First-principles data

amorphous SiO2/HfO2 with an oxide layer of 75% Sn and 25% Ge was studied in r2SCAN (remark: a learned potential made the glass), where its V_th shift equals 0.030 V, its thickness increase equals 2.75 Å and its formation energy per cation from the crystalline oxide equals 0.700 eV.
the interface of SrSnO3 with YGaxIn1−xO3 (x = 0.25) grown on PbSnO3(001) was studied in a dielectric-dependent hybrid with spin–orbit coupling, where its valence-band edge of the first layer above that of the second layer equals -0.737 eV, its calculated band gap of the first layer equals 4.18 eV and its calculated band gap of the second layer equals 4.80 eV.
cubic CdS (100) grown on BaB2Se6 (001) was studied in r²SCAN+rVV10 with HSE06 band edges, where its valence-band edge of the film above that of the substrate equals 0.380 eV and its conduction-band edge of the film above that of the substrate equals -0.100 eV.
NiMnSb (110) deposited on Al (100), coincidence cell 3 was studied in r²SCAN+rVV10, where its work of separation (WoS) equals 2.04 J m-2, its closest atomic contact across the interface equals 2.32 Å and its ΔΦ (film relative to the substrate) equals 0.224 eV.
Within r²SCAN+rVV10, Pm-3m ZrRu(100) on Pnma BiCuS2(001) is found to have a closest atomic contact across the interface of 2.53 Å and an interface dipole potential of -0.563 eV.
α-W (110) deposited on CoAl (110) was studied in r²SCAN+rVV10, where its work of separation (WoS) equals 5.26 J m-2, its closest atomic contact across the interface equals 2.53 Å and its ΔΦ (film relative to the substrate) equals -0.202 eV.
Within r2SCAN, PdY on amorphous HfO2 (remark: a learned potential made the glass) is found to have a work function Φ of the detached electrode of 2.99 eV and an unrelaxed W_sep of 3.41 J m-2.
Within r²SCAN+rVV10 with HSE06 band edges, a film of Ag (110) on CuAlSe2 (110), coincidence cell 3 (remark: this method failed a lab check: a barrier's change between two metals on one substrate) is found to have an E_c − E_F at the interface of 1.13 eV and an E_F − E_v at the interface of 1.18 eV.